First-principles data

We ran rev-vdW-DF2 on CO4Si (space group Cmmm) (at 8 GPa) and found that its average volume per atom is 7.0 Å^3/atom.

We ran PW91 on Mn3CuO4 (space group R-3m) and found that its calculated energy band gap is 0.00 eV.

When HfN2OSi (space group P21) is calculated with MACE-MPA-0 (machine-learned potential), the bulk elastic modulus is 54 GPa.

When cubic BSb is calculated with DFT (PBEsol), the calculated E_g^dir is 2.648 eV.

We ran DFT (PBE) on Fe2Co2N (space group P4/mmm) (at 10 GPa) and found that its net magnetic moment μ is 1.55 μ_B/atom.

When ordered In0.5Ga0.5Se (space group P-3m1) is calculated with PET-OMAD-S+D3(BJ) (machine-learned potential) (remark: without LO-TO splitting), the highest phonon wavenumber at q = 0 (without LO–TO splitting) is 270 cm-1.

When CdF3HMg (space group Cmcm) (at 9 GPa) is calculated with PBE0@PBE, the calculated E_g^dir is 7.661 eV.

When tin iron tantalum oxide (Sn2FeTaO6) (space group Fm-3m) is calculated with DFT (PBEsol) (remark: not the ground state), the average volume per atom is 12.5 Å^3/atom.

When PtCo3SiS2 (space group R-3m) is calculated with DFT (PBEsol), the formation enthalpy is -0.15 eV/atom.

We ran DFT (PBEsol) on lithium tin oxide (Li8SnO6) (space group R-3) (remark: doubtful) and found that its hole effective mass (harmonic mean over directions) is 2.036 m_0.

When Ta2NbSi6 (space group C222) (+2% biaxial strain in the (001) plane) is calculated with DFT (PBE) (remark: doubtful: the average over energy may be far from the value at the Fermi level itself, and can even change the other way), the mean density of states in a window of roughly ±0.2 eV centred on E_F is 0.354 states/eV per atom.

We ran HSE06@PBE on Mg2STe (space group R3m) and found that its calculated energy band gap is 2.18 eV.

When Cu2SeBr2 (space group Pmmm) is calculated with r2SCAN+rVV10, the mean density of states in a window of roughly ±0.2 eV centred on E_F is 0.780 states/eV per atom.

We ran MACE-MPA-0 (machine-learned potential) on Ba3Sb (space group Fm-3m) and found that its formation enthalpy is -0.29 eV/atom.

When ordered In0.2Ga0.8As (space group R3m) is calculated with PET-OMat-S (machine-learned potential), the Hill-averaged shear modulus G_H is 33.05 GPa, the Young's modulus E in the Hill approximation is 82.80 GPa, the elastic stiffness coefficient c11 is 103.9 GPa, the elastic stiffness coefficient c12 is 32.99 GPa, the elastic stiffness coefficient c13 is 27.99 GPa and the elastic stiffness coefficient c33 is 116.2 GPa.

We ran r2SCAN meta-GGA on molybdenum rhenium telluride (MoReTe4) (space group P-6m2) and found that its mean density of states in a window of roughly ±0.2 eV centred on E_F is 0.318 states/eV per atom, its spin polarization around the Fermi energy is 76.70 % and its largest atomic spin magnetic moment is 0.868 Bohr magnetons.